Compound  Space group  Case  Method  Result
YCu5S4  C2/c  -  r2SCAN+rVV10  E_f -0.76 eV atom⁻¹
VMnMg2O4  Pmma  -  r2SCAN+U  ΔE vs. competing phases 46 meV per atom
Hf2TiN2  C2/m  -  r2SCAN  E_f -1.61 eV atom⁻¹
FeCN3H6S2  P2_1/c  -  HSE06  computed E_gap 2.84 eV
Mg2HfRh3  P-3m1  -  r2SCAN  cell volume per atom 15.5 A^3/atom
(110)-oriented GaPt surface  P2_13  -  r2SCAN  surface energy 1.31 J m⁻²
(010)-oriented TiRbTe2 surface  C2/c  -  r2SCAN  surface energy 0.08 J m⁻²
MgCu6O8  Fm-3m  -  r2SCAN  ρ_calc 4.86 g/cm3; ΔE vs. competing phases 16 meV per atom; atomization energy per atom 4.19 eV atom⁻¹; density of states at the Fermi level 0.17 per eV per atom
ZnMg2O3  P-3m1  -  r2SCAN  rigidity modulus 104 GPa; E 261 GPa
(10-10)-oriented InAuZn2O4 surface  P6_3/mmc  -  r2SCAN  surface energy 1.07 J m⁻²
LaCa3As3  R3c  -  r2SCAN  E_f -1.51 eV atom⁻¹
Fe(OH)3·H2O  R3  -  r2SCAN+U+rVV10  net magnetization after relaxing the spin orientations 0.00 T; net moment per magnetic atom from an unconstrained noncollinear calculation 0.00 Bohr magnetons
In5CuSr  I4mm  -  r2SCAN  E_f -0.30 eV atom⁻¹
ScBN2  I-42d  -  r2SCAN  net magnetic moment μ 0.00 μB/atom
HgAgCaNaAs2  P2_1/m  -  PBEsol  bulk modulus K 55 GPa
WMnSrO6  Pmmm  -  r2SCAN+U  maximum atomic magnetic moment μ_max 2.48 Bohr magnetons; saturation magnetization 0.00 T; energy gain of the FM state over the most stable alternative spin configuration -78 meV per magnetic atom
(10-1)-oriented YEuCsF7 surface  Cm  -  r2SCAN+rVV10  surface energy 0.53 J m⁻²
Bi3AsTe3  P21/m  -  r2SCAN+D4  cell volume per atom 32.7 A^3/atom
MnZrGeN3  Pc  -  r2SCAN  cell volume per atom 12.0 A^3/atom
Ag2LaBa2  P2_1/m  -  r2SCAN  net magnetic moment μ 0.00 μB/atom
La2AgO4  P21/c  double counting: following, bands: r2scan, kelvin: 600  r2SCAN+DMFT at 600 K  magnetic-ion share of the DOS at whichever edge of that gap has the smaller share 0.00 %
Lu2ZnO4  Pnma  -  PET-MAD, harmonic, on a structure that the potential relaxed and DFT didn't  lowest Γ-point optical phonon frequency from a machine-learned potential (negative if imaginary) 48 cm-1; highest zone-centre mode wavenumber from an ML force field neglecting LO/TO splitting 659 cm-1; phonon ω_min over cell-doubling q (ML potential, < 0 if imaginary) 40 cm-1; most negative phonon frequency (MLIP, 0 if no imaginary modes) 0 cm-1; highest phonon wavenumber calculated with a machine-learning force field 685 cm-1; ⟨ω_ph⟩ (ML potential) 301 cm-1
RuCr6  Fmmm  -  r2SCAN  maximum atomic magnetic moment μ_max 2.58 Bohr magnetons; saturation magnetization 0.00 T; absolute spin polarisation at the Fermi level 0.00 %
Cu2CdSnTe3Se  Cm  -  r2SCAN+rVV10  bulk modulus K 54 GPa